Compound; Symmetry; Case; Theory; Remark; Result
Ge6 Pt6 Ti1; P6/mmm, no. 191; -; WC; doubtful: the average over energy may be far from the value at the Fermi level itself, and can even change the other way; density of states within about 0.4 eV of the Fermi level 0.653 states/eV per atom
Zn4BiAs2; P1; -; BEEF-vdW; -; density of states within about 0.4 eV of the Fermi level 0.251 states/eV per atom
B6 Co21 Ga2; Fm-3m, no. 225; at a pressure of 2 GPa; DFT-PBEsol; -; "density of states within about 0.4 eV of the Fermi level 1.175 states/eV per atom; spin polarisation near the Fermi level -40.34 %; largest spin moment on one atom 1.564 μB"
SrY2S3; P-3m1; P-3m1 order with 17% unlike pairs; DFT-r2SCAN; -; "density of states within about 0.4 eV of the Fermi level 0.327 states/eV per atom; energy relative to the P-3m1 order with 33% unlike pairs 8.395 meV/atom"
Zr3Co3Zn2Hg; Amm2; -1.5% biaxial strain in the (001) plane; DFT-PBEsol; -; "density of states within about 0.4 eV of the Fermi level 0.853 states/eV per atom; spin polarisation near the Fermi level -3.26 %; largest spin moment on one atom 0.359 μB; energy relative to the unstrained cell 3.651 meV/atom; mean in-plane stress, positive in tension -2.499 GPa"
HfVSn2S8; P3m1; -; mBEEF; -; "density of states within about 0.4 eV of the Fermi level 0.183 states/eV per atom; spin polarisation near the Fermi level 87.74 %; largest spin moment on one atom 1.440 μB"
O12 Pb2 Y5; C2/m, no. 12; -; BEEF-vdW; -; density of states within about 0.4 eV of the Fermi level 0.830 states/eV per atom
Ge2 Ir1 La1 Mg1; F222, no. 22; I-4m2 atomic arrangement; optPBE-vdW; -; density of states within about 0.4 eV of the Fermi level 0.508 states/eV per atom